First-principles data

low-density a-InGaZnO4 (ρ = 5.53 g/cm³), O atom (bonded to 1 In, 1 Ga and 2 Zn at 1.84 to 2.34 Å), defect-free, quenched sample 2
functional: LAK on r2SCAN geometries
remark: such values missed their lab check; a learned potential made the glass
quadrupole coupling C_Q of ¹⁷O: 3.35 MHz